Q: What does HSE06 hybrid DFT give for the (010) facet of Sc4ZrN5 in Immm (thickness t = 4.5 Å)?
A: The average DOS within approximately ±0.2 eV of the Fermi level is 0.311 states/eV per atom.

Task: estimate the HISS result for Rh3Cu7 in C2/m.
Answer: calculated bandgap 0.0 eV